Formula	Symmetry	Method	Remark	Mixing energy relative to VCr and VFe in the Imma structure [meV/atom]
monoclinic V4Cr3Fe	C2	LDA	doubtful: it includes the strain energy of another functional's geometry	-56.45